{"formula": "monoclinic hafnia", "sg": "P21/c", "case": "O-site F adjacent to Hf-site Y, charge -1, spin 1/2, on the O site with 3 Hf at a mean 2.08 Å, about C1 symmetry, nucleus: Hf with 7 O at 2.05 to 2.24 Å, 3.37 Å from the atom with the most spin", "xc": "hybrid DFT (HSE06)", "remark": "hardly checked against measurements for such a metal; the orbital term is left out, and may be large; the isotropic part lacks core polarization", "isotropic hyperfine coupling constant of ¹⁷⁷Hf [MHz]": 18.9, "dipolar ¹⁷⁷Hf hyperfine coupling constant T (A∥ = a_iso + 2T) [MHz]": -0.95}